[r²SCAN+rVV10] monoclinic GaRuO4 [#14]: largest site-resolved magnetic moment = 1.40 Bohr magnetons, μ_0M_s = 0.00 T, energy change from FM to the most stable non-FM ordering = -159.9 meV per magnetic atom
[r2SCAN] Cu2Zn3O4 [Pca21]: cell volume per atom = 12 Å3/atom
[r2SCAN] monoclinic Na4WO5 [#15]: cell volume per atom = 12 Å3/atom
[r2SCAN] rhombohedral MnCo2Ga5 [#166]: bulk modulus B0 = 100 GPa
[HSE06] monoclinic Gd5Ru2O12 [#12]: calculated smallest direct gap = 2.11 eV
[PBEsol+DMFT at 600 K with a fixed double counting] orthorhombic TiFeGe [#62], double counting: fixed, bands: pbesol, kelvin: 600: magnetic-ion character at the poorer band edge in DMFT, set to 0 if gapless or if a wide band determines the gap = 0.00 %
[r2SCAN] tetragonal Lu2Ta5V3Fe20 [#119]: bulk modulus B0 = 154 GPa
[r²SCAN+rVV10] monoclinic Cu2NOF5 [#9]: largest site-resolved magnetic moment = 0.77 Bohr magnetons, μ_0M_s = 0.00 T, energy change from FM to the most stable non-FM ordering = -7 meV per magnetic atom